Relaxed structures from a DFT study of B at the coincidence interface of Ru(0001) with N-terminated wurtzite AlN(000-1)

They can include metastable forms and reference structures, such as a clean host or a free molecule. Learned potentials proposed many of the starting structures, and made any amorphous part.

A periodic cell (Al36BN36Ru84), relaxed in r2SCAN with the first 30 atoms held:
157
Lattice="8.1129 4.684 0 -8.1129 4.684 0 0 0 25.2926" pbc="T T T"
N 0.906 1.561 21.113
N -1.788 3.129 21.113
N 3.62 3.129 21.113
N -4.504 4.696 21.113
N 0.905 4.696 21.113
N 6.314 4.696 21.113
N -1.799 6.245 21.113
N 3.61 6.245 21.113
N 0.916 7.813 21.113
Al -2.707 1.585 21.735
Al 2.702 1.585 21.735
Al -5.381 3.128 21.735
Al 0.028 3.128 21.735
Al -2.707 4.673 21.735
Al 2.701 4.673 21.735
Al -0.002 6.269 21.735
Al -2.676 7.812 21.735
Al -0.003 9.357 21.735
Ru 0.454 0.797 24.233
Ru -3.598 3.129 24.205
Ru -0.901 3.12 24.233
Ru 1.81 3.129 24.205
Ru 4.508 3.12 24.233
Ru -4.94 5.469 24.233
Ru -2.25 5.481 24.233
Ru 0.469 5.469 24.233
Ru 3.159 5.481 24.233
Ru 5.878 5.469 24.233
Ru -0.894 7.813 24.205
Ru 1.803 7.804 24.233
Ru -0.905 1.545 1.015
Ru 1.823 1.549 1.01
Ru -4.969 3.866 1.011
Ru -2.273 3.904 1.01
Ru 0.439 3.866 1.011
Ru 3.137 3.904 1.011
Ru 5.849 3.867 1.002
Ru -3.608 6.229 1.014
Ru -0.883 6.234 1.01
Ru 1.799 6.228 1.014
Ru 4.527 6.233 1.01
Ru 0.432 8.588 1.01
Ru 0.44 0.749 3.119
Ru -3.62 3.084 3.123
Ru -0.925 3.086 3.12
Ru 1.79 3.086 3.124
Ru 4.487 3.088 3.126
Ru -4.968 5.42 3.121
Ru -2.261 5.434 3.122
Ru 0.438 5.42 3.12
Ru 3.148 5.435 3.121
Ru 5.847 5.416 3.127
Ru -0.918 7.77 3.128
Ru 1.779 7.771 3.12
Ru -0.93 1.498 5.263
Ru 1.777 1.498 5.252
Ru -4.987 3.837 5.258
Ru -2.281 3.837 5.257
Ru 0.42 3.839 5.259
Ru 3.126 3.842 5.267
Ru 5.832 3.841 5.26
Ru -3.634 6.181 5.261
Ru -0.927 6.184 5.267
Ru 1.774 6.183 5.252
Ru 4.483 6.183 5.265
Ru 0.424 8.525 5.265
Ru 0.399 0.693 7.386
Ru -3.64 3.03 7.407
Ru -0.944 3.025 7.404
Ru 1.756 3.034 7.39
Ru 4.471 3.032 7.394
Ru -5.006 5.377 7.387
Ru -2.293 5.369 7.379
Ru 0.41 5.383 7.397
Ru 3.116 5.387 7.381
Ru 5.818 5.387 7.409
Ru -0.937 7.719 7.403
Ru 1.766 7.717 7.399
Ru 1.728 1.444 9.503
Ru -5.003 3.811 9.517
Ru -2.289 3.78 9.528
Ru 0.396 3.812 9.513
Ru 3.093 3.817 9.487
Ru 5.82 3.814 9.524
Ru -3.643 6.097 9.491
Ru -0.983 6.12 9.515
Ru 1.753 6.14 9.52
Ru 0.417 8.49 9.518
Ru -0.952 1.443 9.561
Ru 4.442 6.121 9.553
Ru 4.335 2.923 11.457
Ru 1.719 2.991 11.519
Ru 0.358 0.585 11.62
Ru -3.684 3.013 11.553
Ru -0.84 3.029 11.588
Ru -2.367 5.252 11.604
Ru 3.022 5.264 11.596
Ru -5.073 5.437 11.555
Ru 0.362 5.428 11.556
Ru -0.834 7.596 11.563
Ru 1.871 7.698 11.57
Ru 5.769 5.517 11.674
B 5.735 3.681 12.643
N 2.82 1.692 13.632
N 0.046 6.379 13.623
N -2.627 1.68 13.725
N -5.349 3.22 13.658
N 0.048 3.234 13.67
N -2.626 4.845 13.721
N 2.779 4.815 13.715
N 0.113 0.163 13.752
N 5.506 3.305 14.004
Al 1.003 1.704 14.235
Al -1.745 3.263 14.243
Al -4.436 4.792 14.228
Al 0.962 4.805 14.215
Al 3.674 6.356 14.249
Al 0.97 7.933 14.234
Al 3.633 3.258 14.312
Al -1.71 6.339 14.311
Al 6.467 4.927 14.392
N -4.46 4.769 16.14
N 0.947 4.778 16.129
N 0.949 7.891 16.146
N 0.974 1.668 16.151
N -1.756 3.219 16.153
N 3.644 3.211 16.19
N 6.391 4.81 16.248
N -1.74 6.331 16.195
N 3.661 6.338 16.16
Al -5.362 3.205 16.73
Al 0.049 3.213 16.727
Al 5.466 3.22 16.741
Al -2.659 4.768 16.741
Al 2.744 4.778 16.739
Al 0.084 0.096 16.758
Al 2.758 1.641 16.751
Al -2.661 1.67 16.767
Al 0.057 6.33 16.75
N 0.046 0.052 18.647
N 2.738 1.611 18.641
N -5.376 3.175 18.629
N 0.033 3.176 18.628
N 5.442 3.178 18.638
N -2.677 4.734 18.635
N 2.73 4.737 18.634
N 0.036 6.298 18.64
N -2.678 1.624 18.653
Al 0.934 1.611 19.22
Al -1.769 3.175 19.22
Al 3.64 3.172 19.214
Al -4.48 4.731 19.219
Al 0.929 4.733 19.22
Al 6.343 4.738 19.212
Al -1.776 6.292 19.213
Al 3.63 6.292 19.219
Al 0.939 7.854 19.221

A periodic cell (Al36BN36Ru83), relaxed in r2SCAN with the first 30 atoms held:
156
Lattice="8.1129 4.684 0 -8.1129 4.684 0 0 0 25.2926" pbc="T T T"
N 0.906 1.561 21.113
N -1.788 3.129 21.113
N 3.62 3.129 21.113
N -4.504 4.696 21.113
N 0.905 4.696 21.113
N 6.314 4.696 21.113
N -1.799 6.245 21.113
N 3.61 6.245 21.113
N 0.916 7.813 21.113
Al -2.707 1.585 21.735
Al 2.702 1.585 21.735
Al -5.381 3.128 21.735
Al 0.028 3.128 21.735
Al -2.707 4.673 21.735
Al 2.701 4.673 21.735
Al -0.002 6.269 21.735
Al -2.676 7.812 21.735
Al -0.003 9.357 21.735
Ru 0.454 0.797 24.233
Ru -3.598 3.129 24.205
Ru -0.901 3.12 24.233
Ru 1.81 3.129 24.205
Ru 4.508 3.12 24.233
Ru -4.94 5.469 24.233
Ru -2.25 5.481 24.233
Ru 0.469 5.469 24.233
Ru 3.159 5.481 24.233
Ru 5.878 5.469 24.233
Ru -0.894 7.813 24.205
Ru 1.803 7.804 24.233
Ru -0.894 1.567 1.022
Ru 1.833 1.574 1.013
Ru -4.958 3.888 1.017
Ru -2.261 3.927 1.017
Ru 0.452 3.887 1.014
Ru 3.146 3.927 1.014
Ru 5.86 3.888 1.018
Ru -3.598 6.251 1.022
Ru -0.872 6.256 1.017
Ru 1.812 6.251 1.022
Ru 4.537 6.256 1.017
Ru 0.444 8.611 1.018
Ru 0.464 0.795 3.13
Ru -3.597 3.129 3.138
Ru -0.901 3.129 3.134
Ru 4.507 3.129 3.129
Ru -4.946 5.465 3.134
Ru -2.24 5.477 3.135
Ru 0.463 5.465 3.129
Ru 3.168 5.478 3.135
Ru 5.87 5.465 3.134
Ru -0.892 7.813 3.139
Ru 1.804 7.814 3.134
Ru 1.811 3.129 3.151
Ru -0.897 1.566 5.284
Ru 1.81 1.562 5.276
Ru -4.947 3.907 5.28
Ru -2.25 3.907 5.28
Ru 0.453 3.913 5.275
Ru 3.168 3.911 5.276
Ru 5.87 3.915 5.276
Ru -3.595 6.249 5.284
Ru -0.899 6.252 5.278
Ru 1.811 6.254 5.284
Ru 4.515 6.256 5.28
Ru 0.461 8.588 5.277
Ru 0.433 0.773 7.403
Ru -3.597 3.13 7.45
Ru -0.887 3.123 7.42
Ru 1.811 3.13 7.405
Ru 4.541 3.115 7.402
Ru -4.946 5.48 7.419
Ru -2.255 5.457 7.441
Ru 0.46 5.501 7.403
Ru 3.155 5.47 7.42
Ru 5.861 5.487 7.441
Ru -0.894 7.814 7.435
Ru 1.829 7.812 7.441
Ru 1.766 1.575 9.484
Ru 0.489 3.946 9.485
Ru 3.18 3.867 9.485
Ru 5.876 3.954 9.547
Ru -0.934 6.239 9.548
Ru 0.492 8.566 9.548
Ru -0.881 1.576 9.571
Ru -2.196 3.873 9.572
Ru -4.942 3.971 9.572
Ru 1.812 6.237 9.571
Ru 4.459 6.229 9.572
Ru -3.609 6.257 9.571
B 1.813 3.126 11.132
Ru -0.894 7.816 11.546
Ru 0.38 0.635 11.62
Ru -3.598 3.132 11.572
Ru -0.48 3.119 11.643
Ru 4.688 3.137 11.62
Ru 2.948 5.12 11.643
Ru -2.349 5.314 11.628
Ru 0.365 5.619 11.621
Ru 5.784 5.643 11.628
Ru -5.146 5.833 11.643
Ru 2.001 7.799 11.627
N 0.014 0.025 13.688
N -2.684 1.559 13.678
N -0.016 3.126 13.715
N 5.395 3.124 13.689
N -2.697 4.704 13.677
N 2.722 4.711 13.715
N -5.388 6.231 13.715
N 0.021 6.235 13.69
N 2.699 7.804 13.678
Al 0.92 1.583 14.239
Al -1.8 3.132 14.238
Al 3.593 3.129 14.238
Al -4.501 4.683 14.239
Al 0.918 4.671 14.239
Al 6.318 4.685 14.239
Al -1.792 6.253 14.24
Al 3.619 6.253 14.239
Al 0.905 7.813 14.239
N 0.911 1.57 16.15
N -1.805 3.13 16.148
N 3.609 3.128 16.15
N -4.497 4.68 16.148
N 0.911 4.686 16.15
N 6.319 4.686 16.145
N -1.793 6.254 16.145
N 3.619 6.258 16.148
N 0.905 7.813 16.144
Al 0.009 0.008 16.724
Al -2.696 1.567 16.727
Al -5.402 3.127 16.727
Al 0.004 3.128 16.722
Al 5.413 3.128 16.724
Al -2.698 4.69 16.727
Al 2.713 4.692 16.722
Al -5.4 6.248 16.722
Al 0.009 6.248 16.723
N 0.007 0.004 18.627
N -2.697 1.568 18.629
N 2.712 1.567 18.627
N -5.401 3.128 18.629
N 0.008 3.128 18.627
N 5.418 3.128 18.627
N -2.697 4.689 18.629
N 2.712 4.689 18.627
N 0.007 6.252 18.627
Al 0.908 1.565 19.206
Al -1.792 3.129 19.207
Al 3.616 3.128 19.206
Al -4.502 4.692 19.207
Al 0.908 4.692 19.206
Al 6.316 4.692 19.207
Al -1.797 6.249 19.207
Al 3.612 6.248 19.207
Al 0.911 7.812 19.207

A periodic cell (Al36BN36Ru84), relaxed in r2SCAN with the first 30 atoms held:
157
Lattice="8.1129 4.684 0 -8.1129 4.684 0 0 0 25.2926" pbc="T T T"
N 0.906 1.561 21.113
N -1.788 3.129 21.113
N 3.62 3.129 21.113
N -4.504 4.696 21.113
N 0.905 4.696 21.113
N 6.314 4.696 21.113
N -1.799 6.245 21.113
N 3.61 6.245 21.113
N 0.916 7.813 21.113
Al -2.707 1.585 21.735
Al 2.702 1.585 21.735
Al -5.381 3.128 21.735
Al 0.028 3.128 21.735
Al -2.707 4.673 21.735
Al 2.701 4.673 21.735
Al -0.002 6.269 21.735
Al -2.676 7.812 21.735
Al -0.003 9.357 21.735
Ru 0.454 0.797 24.233
Ru -3.598 3.129 24.205
Ru -0.901 3.12 24.233
Ru 1.81 3.129 24.205
Ru 4.508 3.12 24.233
Ru -4.94 5.469 24.233
Ru -2.25 5.481 24.233
Ru 0.469 5.469 24.233
Ru 3.159 5.481 24.233
Ru 5.878 5.469 24.233
Ru -0.894 7.813 24.205
Ru 1.803 7.804 24.233
Ru -0.905 1.584 1.013
Ru 1.819 1.589 1.008
Ru -4.972 3.904 1.008
Ru -2.273 3.943 1.009
Ru 0.437 3.904 1.009
Ru 3.135 3.942 1.005
Ru 5.846 3.904 1.008
Ru -3.611 6.267 1.013
Ru -0.885 6.272 1.008
Ru 1.798 6.267 1.012
Ru 4.525 6.273 1.008
Ru 0.431 8.627 1.006
Ru 0.44 0.826 3.122
Ru -3.624 3.161 3.121
Ru -0.925 3.16 3.121
Ru 1.784 3.16 3.124
Ru 4.483 3.161 3.117
Ru -4.973 5.494 3.114
Ru -2.264 5.509 3.118
Ru 0.436 5.493 3.115
Ru 3.144 5.508 3.116
Ru 5.847 5.494 3.116
Ru -0.919 7.845 3.119
Ru 1.778 7.845 3.116
Ru -0.93 1.615 5.256
Ru 1.769 1.616 5.257
Ru -4.997 3.957 5.256
Ru -2.288 3.962 5.255
Ru 0.419 3.958 5.26
Ru 3.123 3.959 5.251
Ru 5.829 3.955 5.255
Ru -3.639 6.303 5.251
Ru -0.931 6.3 5.252
Ru 1.773 6.3 5.25
Ru 4.476 6.299 5.25
Ru 0.419 8.644 5.253
Ru 0.412 0.847 7.399
Ru -3.677 3.182 7.375
Ru -0.941 3.191 7.387
Ru 1.763 3.185 7.395
Ru 4.476 3.192 7.388
Ru -5.004 5.543 7.388
Ru 3.102 5.543 7.39
Ru 5.808 5.534 7.381
Ru -2.3 5.565 7.377
Ru 0.407 5.556 7.387
Ru -0.942 7.878 7.401
Ru 1.759 7.874 7.395
Ru -2.351 4.016 9.403
Ru -0.96 1.613 9.493
Ru 1.727 1.639 9.543
Ru -5.029 4.018 9.515
Ru 0.416 4.026 9.486
Ru 3.137 3.99 9.465
Ru 5.819 4.012 9.516
Ru -3.672 6.339 9.526
Ru -0.972 6.325 9.541
Ru 1.744 6.326 9.55
Ru 4.433 6.322 9.515
Ru 0.419 8.659 9.522
Ru -1.016 3.222 11.378
Ru -3.663 3.237 11.503
Ru -0.948 7.933 11.546
Ru 1.802 3.236 11.552
Ru 4.589 3.199 11.574
Ru -2.375 5.438 11.553
Ru 3.051 5.44 11.569
Ru -5.057 5.655 11.616
Ru 0.332 5.66 11.63
Ru 5.73 5.653 11.601
Ru 1.87 7.878 11.59
Ru 0.328 0.822 11.681
B 0.228 2.753 12.798
N -2.6 4.606 13.66
N 2.765 4.61 13.661
N -5.29 6.129 13.742
N 0.085 6.125 13.73
N 5.497 6.161 13.715
N -2.644 7.739 13.652
N 2.752 7.729 13.664
N 0.075 9.306 13.736
N 0.137 3.002 14.161
Al 3.676 3.043 14.242
Al -4.406 4.583 14.238
Al -1.731 6.175 14.232
Al 3.679 6.172 14.222
Al 0.958 7.716 14.246
Al -1.772 3.043 14.308
Al 6.379 4.611 14.253
Al 1.077 1.353 14.411
Al 1.029 4.665 14.362
N -1.75 6.196 16.147
N 3.66 6.191 16.138
N -1.77 3.069 16.197
N 3.656 3.071 16.154
N -4.436 4.612 16.153
N 6.366 4.623 16.164
N 0.979 4.652 16.235
N 0.951 7.747 16.156
N 0.995 1.456 16.27
Al 0.063 3.059 16.724
Al 5.453 6.187 16.744
Al -2.654 7.755 16.735
Al 2.756 7.75 16.732
Al -2.65 4.637 16.752
Al 2.776 4.638 16.764
Al -5.318 6.18 16.771
Al 0.046 6.202 16.756
Al 0.045 9.29 16.774
N 0.037 3.092 18.634
N -2.669 4.659 18.644
N 0.028 6.223 18.647
N 5.438 6.216 18.639
N -2.67 7.778 18.633
N 2.739 7.778 18.632
N 2.748 4.656 18.651
N -5.357 6.218 18.657
N 0.027 9.328 18.659
Al 0.935 1.532 19.208
Al -1.764 3.096 19.211
Al 3.647 3.099 19.225
Al -4.472 4.657 19.222
Al 0.931 4.659 19.209
Al 6.335 4.66 19.22
Al -1.775 6.221 19.221
Al 3.637 6.221 19.221
Al 0.937 7.778 19.223

A periodic cell (Al36BN36Ru83), relaxed in r2SCAN with the first 30 atoms held:
156
Lattice="8.1129 4.684 0 -8.1129 4.684 0 0 0 25.2926" pbc="T T T"
N 0.906 1.561 21.113
N -1.788 3.129 21.113
N 3.62 3.129 21.113
N -4.504 4.696 21.113
N 0.905 4.696 21.113
N 6.314 4.696 21.113
N -1.799 6.245 21.113
N 3.61 6.245 21.113
N 0.916 7.813 21.113
Al -2.707 1.585 21.735
Al 2.702 1.585 21.735
Al -5.381 3.128 21.735
Al 0.028 3.128 21.735
Al -2.707 4.673 21.735
Al 2.701 4.673 21.735
Al -0.002 6.269 21.735
Al -2.676 7.812 21.735
Al -0.003 9.357 21.735
Ru 0.454 0.797 24.233
Ru -3.598 3.129 24.205
Ru -0.901 3.12 24.233
Ru 1.81 3.129 24.205
Ru 4.508 3.12 24.233
Ru -4.94 5.469 24.233
Ru -2.25 5.481 24.233
Ru 0.469 5.469 24.233
Ru 3.159 5.481 24.233
Ru 5.878 5.469 24.233
Ru -0.894 7.813 24.205
Ru 1.803 7.804 24.233
Ru -0.881 1.591 1.02
Ru 1.842 1.596 1.017
Ru -4.947 3.912 1.018
Ru 0.462 3.913 1.019
Ru 5.87 3.912 1.018
Ru -2.248 3.953 1.019
Ru 3.161 3.952 1.018
Ru -3.586 6.276 1.022
Ru -0.86 6.281 1.016
Ru 1.823 6.275 1.024
Ru 4.548 6.281 1.018
Ru 0.456 8.637 1.014
Ru -3.576 3.179 3.138
Ru -0.878 3.178 3.136
Ru 1.832 3.178 3.136
Ru 4.531 3.176 3.137
Ru -4.925 5.51 3.134
Ru -2.217 5.527 3.136
Ru 0.482 5.511 3.136
Ru 3.19 5.526 3.137
Ru 5.892 5.508 3.13
Ru -0.871 7.864 3.14
Ru 1.826 7.862 3.131
Ru 0.487 0.842 3.151
Ru -0.864 1.645 5.278
Ru 1.848 1.643 5.281
Ru -4.912 3.985 5.289
Ru -2.213 3.988 5.278
Ru 0.499 3.988 5.285
Ru 3.199 3.982 5.278
Ru 5.903 3.982 5.285
Ru -3.559 6.324 5.286
Ru -0.861 6.324 5.28
Ru 1.844 6.322 5.283
Ru 4.542 6.327 5.277
Ru 0.496 8.664 5.276
Ru 0.503 0.886 7.416
Ru -3.547 3.231 7.441
Ru -0.831 3.248 7.404
Ru 1.856 3.24 7.425
Ru 4.583 3.226 7.437
Ru -4.901 5.573 7.427
Ru -2.199 5.575 7.442
Ru 0.499 5.584 7.447
Ru 3.201 5.562 7.438
Ru 5.89 5.561 7.397
Ru -0.844 7.919 7.429
Ru 1.888 7.905 7.409
Ru -0.874 1.688 9.476
Ru 1.827 1.679 9.545
Ru 3.265 3.998 9.544
Ru 0.563 8.719 9.494
Ru -2.143 4.002 9.554
Ru -4.878 4.053 9.564
Ru 0.525 4.051 9.565
Ru 5.971 4.058 9.569
Ru -3.539 6.375 9.564
Ru -0.85 6.421 9.579
Ru 1.851 6.365 9.571
Ru 4.54 6.37 9.556
B 0.29 0.966 11.085
Ru -0.632 3.121 11.616
Ru 4.821 3.214 11.644
Ru -3.472 3.319 11.595
Ru 1.922 3.273 11.574
Ru -2.245 5.485 11.589
Ru 3.154 5.453 11.583
Ru -5.004 5.697 11.605
Ru 5.809 5.703 11.638
Ru 2.043 7.864 11.642
Ru 0.388 5.757 11.658
Ru -0.534 8.457 11.734
N -2.766 4.559 13.616
N 2.649 4.572 13.632
N -0.07 2.976 13.677
N -5.468 6.103 13.664
N -0.037 6.072 13.723
N 5.38 6.106 13.73
N -2.795 7.673 13.705
N 2.627 7.686 13.707
N -0.107 9.149 13.722
Al 0.814 1.378 14.153
Al -1.852 3.001 14.234
Al 3.528 2.994 14.228
Al 0.853 4.529 14.239
Al -4.567 4.565 14.228
Al -1.85 6.126 14.239
Al 3.562 6.132 14.241
Al 6.23 4.537 14.277
Al 0.84 7.642 14.268
N 0.854 1.451 16.098
N -1.847 3.039 16.141
N 3.552 3.031 16.137
N -4.54 4.59 16.136
N 0.871 4.575 16.145
N -1.844 6.152 16.14
N 3.567 6.154 16.143
N 6.261 4.584 16.174
N 0.864 7.7 16.169
Al -0.034 3.017 16.708
Al -2.742 4.598 16.729
Al 2.668 4.596 16.729
Al -0.035 6.143 16.727
Al -5.46 6.153 16.704
Al 5.372 6.161 16.726
Al -2.754 7.713 16.729
Al 2.67 7.719 16.726
Al -0.039 9.272 16.719
N -0.016 3.068 18.617
N -2.724 4.635 18.628
N 2.687 4.635 18.629
N -5.433 6.197 18.615
N -0.021 6.192 18.628
N 5.389 6.201 18.628
N -2.726 7.753 18.63
N 2.69 7.759 18.628
N -0.019 9.318 18.625
Al 0.883 1.512 19.208
Al -1.814 3.079 19.206
Al 3.589 3.076 19.207
Al -4.526 4.645 19.207
Al 0.883 4.638 19.206
Al 6.292 4.643 19.203
Al -1.821 6.198 19.211
Al 3.589 6.201 19.21
Al 0.889 7.761 19.204

A periodic cell (Al36BN36Ru84), relaxed in r2SCAN with the first 30 atoms held:
157
Lattice="8.1129 4.684 0 -8.1129 4.684 0 0 0 25.2926" pbc="T T T"
N 0.906 1.561 21.113
N -1.788 3.129 21.113
N 3.62 3.129 21.113
N -4.504 4.696 21.113
N 0.905 4.696 21.113
N 6.314 4.696 21.113
N -1.799 6.245 21.113
N 3.61 6.245 21.113
N 0.916 7.813 21.113
Al -2.707 1.585 21.735
Al 2.702 1.585 21.735
Al -5.381 3.128 21.735
Al 0.028 3.128 21.735
Al -2.707 4.673 21.735
Al 2.701 4.673 21.735
Al -0.002 6.269 21.735
Al -2.676 7.812 21.735
Al -0.003 9.357 21.735
Ru 0.454 0.797 24.233
Ru -3.598 3.129 24.205
Ru -0.901 3.12 24.233
Ru 1.81 3.129 24.205
Ru 4.508 3.12 24.233
Ru -4.94 5.469 24.233
Ru -2.25 5.481 24.233
Ru 0.469 5.469 24.233
Ru 3.159 5.481 24.233
Ru 5.878 5.469 24.233
Ru -0.894 7.813 24.205
Ru 1.803 7.804 24.233
Ru -0.899 1.574 1.016
Ru 1.827 1.58 1.012
Ru -4.963 3.894 1.007
Ru -2.266 3.933 1.009
Ru 0.445 3.895 1.009
Ru 3.143 3.933 1.014
Ru 5.853 3.895 1.008
Ru -3.604 6.258 1.018
Ru -0.876 6.264 1.014
Ru 1.805 6.258 1.016
Ru 4.533 6.265 1.008
Ru 0.439 8.618 1.014
Ru 0.453 0.808 3.124
Ru -3.608 3.144 3.138
Ru -0.913 3.143 3.126
Ru 1.801 3.144 3.13
Ru 4.497 3.144 3.126
Ru -4.959 5.475 3.125
Ru -2.25 5.489 3.123
Ru 0.453 5.476 3.126
Ru 3.16 5.493 3.121
Ru 5.86 5.479 3.129
Ru -0.904 7.828 3.128
Ru 1.794 7.828 3.126
Ru -0.909 1.588 5.274
Ru 1.795 1.589 5.269
Ru -4.968 3.927 5.268
Ru -2.262 3.93 5.272
Ru 0.444 3.929 5.266
Ru 3.146 3.931 5.271
Ru 5.851 3.931 5.262
Ru -3.62 6.274 5.269
Ru -0.902 6.276 5.268
Ru 1.796 6.274 5.27
Ru 4.501 6.275 5.275
Ru 0.444 8.617 5.275
Ru 0.433 0.815 7.395
Ru -3.629 3.156 7.412
Ru -0.898 3.15 7.399
Ru 1.791 3.157 7.418
Ru 4.497 3.151 7.405
Ru -4.98 5.504 7.404
Ru -2.275 5.517 7.355
Ru 0.444 5.506 7.405
Ru 3.129 5.497 7.381
Ru 5.845 5.503 7.41
Ru -0.916 7.84 7.404
Ru 1.794 7.841 7.418
Ru 1.755 1.586 9.542
Ru 3.166 3.939 9.531
Ru 5.843 3.95 9.511
Ru -4.97 3.964 9.549
Ru -2.253 4.016 9.456
Ru 0.453 3.976 9.53
Ru -3.625 6.265 9.54
Ru -0.946 6.273 9.53
Ru 1.789 6.278 9.546
Ru 4.425 6.251 9.527
Ru 0.439 8.623 9.536
Ru -0.896 1.568 9.556
B -2.339 2.526 10.83
Ru 1.835 3.167 11.533
Ru -0.948 7.851 11.536
Ru 0.374 0.68 11.632
Ru 4.597 3.128 11.574
Ru -2.329 5.444 11.586
Ru 3.046 5.378 11.619
Ru -5.044 5.628 11.605
Ru 0.362 5.64 11.604
Ru 1.842 7.833 11.562
Ru -0.661 3.2 11.729
Ru 5.754 5.495 11.777
Ru -3.825 3.322 11.955
N -5.33 3.096 13.638
N 0.004 3.108 13.747
N -2.703 4.622 13.655
N -8.049 4.685 13.717
N 2.728 4.683 13.691
N -5.369 6.225 13.71
N 0.049 6.209 13.7
N -2.681 7.778 13.669
N 5.467 6.153 13.801
Al 3.636 3.114 14.235
Al -1.771 6.209 14.208
Al 0.946 7.784 14.219
Al 0.942 1.556 14.264
Al -1.782 3.07 14.287
Al 6.381 4.617 14.299
Al -4.494 4.698 14.283
Al 0.933 4.663 14.253
Al 3.651 6.194 14.273
N 3.631 3.111 16.147
N -1.78 6.218 16.123
N 0.942 7.788 16.129
N 0.933 1.553 16.167
N -1.787 3.103 16.176
N 6.353 4.641 16.186
N -4.482 4.665 16.165
N 0.932 4.662 16.159
N 3.631 6.231 16.166
Al 0.024 3.11 16.74
Al -8.069 4.664 16.738
Al -2.678 4.668 16.743
Al 2.728 4.667 16.74
Al -5.383 6.239 16.739
Al 0.027 6.228 16.715
Al 5.437 6.215 16.739
Al -2.681 7.775 16.735
Al 2.732 7.787 16.745
N -2.686 1.55 18.635
N -5.389 3.115 18.636
N 0.019 3.116 18.636
N -8.088 4.673 18.634
N -2.687 4.677 18.635
N 2.722 4.675 18.635
N -5.389 6.241 18.634
N 0.016 6.243 18.619
N -2.686 7.792 18.631
Al 0.918 1.554 19.215
Al -1.783 3.114 19.214
Al 3.627 3.117 19.217
Al -4.492 4.682 19.216
Al 0.916 4.683 19.212
Al 6.329 4.676 19.211
Al -1.785 6.236 19.216
Al 3.623 6.235 19.216
Al 0.922 7.799 19.216
